Calculated properties

crystal  case  theory  remark  result
anatase TiO2 supercell of 8 formula units with 2 Al and 1 Mo substituting for Ti  most stable configuration found, cell and ions fully relaxed, Cm symmetry  r2SCAN+rVV10  not checked against measurements  average bond length d_av of Ti 1.937 Å; effective co-ordination number of titanium 5.8; average bond length d_av of Al 1.902 Å; effective co-ordination number of aluminum 5.9; average bond length d_av of Mo 1.903 Å; effective co-ordination number of molybdenum 5.9
anatase TiO2 with 1 Be for Ti and 1 interstitial Be in 8 formula units  lowest arrangement found, stress-free, space group P1  r2SCAN+rVV10  not checked against measurements  average bond length d_av of Ti 1.943 Å; effective co-ordination number of titanium 5.8; average bond length d_av of Be 1.552 Å; effective co-ordination number of beryllium 3
anatase-structured TiO2  (101) film, -1% epitaxial strain, C2/m structure  r2SCAN+rVV10  not checked against measurements  average bond length d_av of Ti 1.939 Å; shortest bond distance involving titanium 1.912 Å; effective co-ordination number of titanium 6; maximum titanium offset with respect to its site in the ideal structure 0.03 Å; maximum oxygen offset with respect to its site in the ideal structure 0.02 Å
rutile TiO2  (100) film clamped to the lattice of WO2, space group C2  r2SCAN+rVV10  not checked against measurements; one mode may be slightly unstable  average bond length d_av of Ti 1.929 Å; shortest bond distance involving titanium 1.854 Å; effective co-ordination number of titanium 5.7; maximum titanium offset with respect to its site in the ideal structure 0.13 Å; maximum oxygen offset with respect to its site in the ideal structure 0.12 Å
anatase TiO2 supercell of 8 formula units with 1 Sc and 1 P substituting for Ti  most stable configuration found, cell and ions fully relaxed, Cm symmetry  r2SCAN+rVV10  not checked against measurements  average bond length d_av of Ti 1.930 Å; shortest bond distance involving titanium 1.798 Å; effective co-ordination number of titanium 5.7; maximum titanium offset with respect to its site in the ideal structure 0.18 Å; average bond length d_av of Sc 2.093 Å; shortest bond distance involving scandium 1.964 Å
Be-substituted anatase TiO2 with 1 Be on the Ti sublattice and 1 vacancy on the O sublattice per 12 f.u.  most stable configuration found, cell and ions fully relaxed, Cm symmetry  r2SCAN+rVV10  not checked against measurements  average bond length d_av of Ti 1.923 Å; effective co-ordination number of titanium 5.5; average bond length d_av of Be 1.661 Å; effective co-ordination number of beryllium 4
rutile TiO2 with 1 Ti replaced by Al and 1 by Ta in a supercell of 8 formula units  coherent epitaxial (101) film on SnO2, most stable of the arrangements tested, P1 structure  r2SCAN+rVV10  not checked against measurements; for one orientation of the dopants  average bond length d_av of Ti 1.947 Å; shortest bond distance involving titanium 1.779 Å; effective co-ordination number of titanium 5.2; maximum titanium offset with respect to its site in the ideal structure 0.24 Å; average bond length d_av of Al 1.938 Å; shortest bond distance involving aluminum 1.873 Å
α-PbO2-structured TiO2 with 1 Ti replaced by Bi and 1 O replaced by F in a cell of 8 formula units  stress-free P1 structure, lowest-energy arrangement identified  r2SCAN+rVV10  not checked against measurements; the α-PbO2-type cell is partly reconstructed; the α-PbO2-type cell's phonons weren't tested  average bond length d_av of Ti 1.930 Å; effective co-ordination number of titanium 5.2; average bond length d_av of Bi 2.291 Å; effective co-ordination number of bismuth 6